SiCl4 adsorbed on Si(110), with one H on each top Si atom (1.25 nm² cell) was studied in transition-state theory on HSE06-D3(BJ)//r²SCAN+rVV10 (remark: not checked against measurements), where its log10 of the rate constant of molecular desorption in s⁻¹ (150 °C) equals 11.9 and its log10 of the rate constant of molecular desorption in s⁻¹ (250 °C) equals 12.7.